compound; system; method; remark; result
amorphous HfO2 with 6.7 OH per 100 Å² of surface; "reaction O-H* + HfI4 → O-HfI3* + HI at a full inhibitor layer of bis(dimethylamino)dimethylsilane (bound by SiMe2(NMe2)2 + H* → SiC4H12N* + C2H7N; 1.7 per nm²), supercell area of 1.19 nm²"; ωB97M-V//r2SCAN+rVV10; "not checked against measurements; one patch of a glass that a learned potential made; other bonds change too"; adsorbed-product state energy with respect to the isolated reactants -3.25 eV
amorphous MoO3 with 4.1 OH per nm² (a model of molybdenum's native oxide); "reaction [C6H6N]* + MoO2Cl2 → Cl* + [C6H6N]MoO2Cl at a full inhibitor layer of aniline (bound by aniline + OH* → C6H6N* + H2O; 2.7 per nm²), 1.46 nm² cell"; optB88-vdW//r2SCAN+rVV10; "not checked against measurements; one patch of a glass that a learned potential made"; "adsorbed-product state energy with respect to the isolated reactants -0.68 eV; energy of the separated products relative to the separated reactants 0.49 eV"
reaction Ti(C6H6)* → Ti(cyclo[CCHCHCHCHCH])* + H* on Si-terminated C54-TiSi2(111); -; RPBE//rev-vdW-DF2; this method puts whole depositions too far uphill; reaction energy with each species adsorbed separately 0.63 eV
Ru(CH2C(CH)CH2)* → Ru* + CH2C(CH)CH2* on the Al-terminated RuAl(100) surface; -; RPBE//rev-vdW-DF2; this method puts whole depositions too far uphill; reaction energy with each species adsorbed separately -0.03 eV
amorphous WO3, OH coverage 4.1 nm⁻² (native WOx model); "reaction O-H* + Hf(NMe2)4 → O-Hf(NMe2)3* + HNMe2 (Hf(NMe2)4 = tetrakis(dimethylamido)hafnium) at a full inhibitor layer of trimethoxy(propyl)silane (bound by Si(nPr)(OMe)3 + H* → SiC5H13O2* + CH4O; 2.0 per nm²), supercell area of 1.46 nm²"; HSE06-D3(BJ)//r2SCAN+rVV10; "not checked against measurements; its electronic state is in doubt; one patch of a glass that a learned potential made"; energy of the separated products relative to the separated reactants -0.86 eV
Al–Br bond cleavage in Al(CH3CH(CH2)CH3)2Br* to give Al(CH3CH(CH2)CH3)2* and Br* on the Al-terminated (110) surface of Al3Ti; -; optB88-vdW//rev-vdW-DF2; this method puts whole depositions too far uphill; reaction energy with each species adsorbed separately -0.09 eV
methylated amorphous SiO2 (a model of SiOCH), with 2.8 Si-CH3 and 1.4 OH per nm²; "reaction PhCOOH → C7H5O2* + H* (by O-H scission, opening one of the surface's Si-O bonds; PhCOOH = benzoic acid), 1.45 nm² cell"; ωB97M-V//r2SCAN+rVV10; "not checked against measurements; one patch of a glass that a learned potential made; the slab may have a lower form"; adsorbed-product state energy with respect to the isolated reactants -0.01 eV
clean (2×1)-reconstructed Si0.75Ge0.25(001) under −1.0% epitaxial strain, matched to Si; reaction Al (adatom) + Si (top layer) → Al (top layer) + Si (adatom) (an adatom's exchange into the top layer), surface supercell of 2.36 nm²; RPBE//r2SCAN+rVV10; "not checked against measurements; one random arrangement of the alloy"; energy change of the reaction 0.28 eV
pristine Ru(0001); "reaction [CH3S]* + Ru(EtCp)2 → EtCp* + [CH3S]Ru(EtCp) (Ru(EtCp)2 = bis(ethylcyclopentadienyl)ruthenium) at a full inhibitor layer of methanethiol (bound by MeSH → CH3S* + ½ H2; 6.3 per nm²), supercell area of 1.57 nm²"; r2SCAN+rVV10; not checked against measurements; energy of the separated products relative to the separated reactants 3.49 eV
reaction Co(iPr-amd)* → Co(CH3CH(CH2)NC(CH3)NCH(CH3)CH3)* + H* on Al/Co-terminated CoAl(110); iPr-amd: N,N'-diisopropylacetamidinate; optB88-vdW//rev-vdW-DF2; "this method puts whole depositions too far uphill; the program warned about an electronic state"; reaction energy with each species adsorbed separately -0.21 eV
SiH4* dissociation to SiH3* + H* on N(CH3)2/Mo(110) with 4.5 N(CH3)2 species/nm²; A = 1.12 nm²; rev-vdW-DF2; "not checked against measurements; the layer rearranges into a higher form than its reference, and a lower one may exist; an adsorbed state may be short-lived; it may split as it lands"; reaction energy with each species adsorbed separately -1.24 eV
surface decomposition of HCN* to CN* + H* on the Si termination of tetragonal-phase WSi2(112); -; optB88-vdW//rev-vdW-DF2; "not checked against measurements; the surface itself rearranges"; reaction energy with each species adsorbed separately -0.04 eV
WBr5(a) → WBr4(a) + Br(a) on the W(110) facet; -; r2SCAN+rVV10//rev-vdW-DF2; this method puts whole depositions too far uphill; reaction energy with each species adsorbed separately -1.24 eV
amorphous Al2O3 with 7.2 OH per 100 Å² of surface; "reaction [C6H6N]* + Mo(C6H6)2 → [C6H6N]Mo(C6H6)* + C6H6 at a full inhibitor layer of aniline (bound by aniline + OH* → C6H6N* + H2O; 4.5 per nm²), supercell area of 1.11 nm²"; optB88-vdW//r2SCAN+rVV10; "not checked against measurements; a structure isn't fully relaxed; one patch of a glass that a learned potential made; the slab has a lower form"; "adsorbed-product state energy with respect to the isolated reactants 1.77 eV; energy of the separated products relative to the separated reactants 2.12 eV"
the reaction AlH(acac)* → AlH* + acac* on Al/Rh-terminated RhAl(110); acac: acetylacetonate; optB88-vdW//rev-vdW-DF2; this method puts whole depositions too far uphill; reaction energy with each species adsorbed separately 1.50 eV
Ti(NH)I3(ads) → TiI3(ads) + NH(ads) on mixed-terminated (N/Ti) TiN(100); -; r2SCAN+rVV10//rev-vdW-DF2; this method puts whole depositions too far uphill; reaction energy with each species adsorbed separately 1.94 eV